First-principles data

Vanadium (V, which isn't a vacancy) on Pb's site in Pb2ZrTiO6 (space group R3m) (on the 3a site with 9 O neighbours at a mean 2.77 Å) was studied in DFT (r2SCAN), where its nearest-neighbour V–O distance, charge state -2 equals 2.08 angstrom and its magnitude of the V displacement from its lattice site for defect charge -2 equals 1.49 angstrom.

Vanadium on the Y site in rhombohedral yttrium oxyfluoride was studied in hybrid DFT (HSE06), where its nearest-neighbour V–O distance, charge state -1 equals 2.09 angstrom, its magnitude of the V displacement from its lattice site for defect charge -1 equals 0.26 angstrom, its nearest-neighbour V–O distance, charge state -2 equals 2.07 angstrom, its magnitude of the V displacement from its lattice site for defect charge -2 equals 0.93 angstrom, its nearest-neighbour V–O distance, charge state -3 equals 2.07 angstrom and its magnitude of the V displacement from its lattice site for defect charge -3 equals 0.96 angstrom.

Vanadium on the Pb site in PZO (space group No. 55) (4h Wyckoff site, 8 O neighbours, mean distance 2.73 Å) was studied in hybrid DFT (HSE06), where its nearest-neighbour V–O distance, charge state +3 equals 1.56 angstrom, its magnitude of the V displacement from its lattice site for defect charge +3 equals 1.03 angstrom, its nearest-neighbour V–O distance, charge state +1 equals 1.94 angstrom, its magnitude of the V displacement from its lattice site for defect charge +1 equals 0.53 angstrom, its nearest-neighbour V–O distance, charge state 0 equals 2.07 angstrom and its magnitude of the V displacement from its lattice site for defect charge 0 equals 0.59 angstrom.

Vanadium (V, which isn't a vacancy) on Ta's site in ferroelectric LiTaO3 (space group R3c) was studied in hybrid DFT (HSE06), where its nearest-neighbour V–O distance, charge state 0 equals 1.71 angstrom, its magnitude of the V displacement from its lattice site for defect charge 0 equals 0.13 angstrom, its nearest-neighbour V–O distance, charge state -1 equals 1.74 angstrom, its magnitude of the V displacement from its lattice site for defect charge -1 equals 0.07 angstrom, its nearest-neighbour V–O distance, charge state -2 equals 1.97 angstrom and its magnitude of the V displacement from its lattice site for defect charge -2 equals 0.05 angstrom.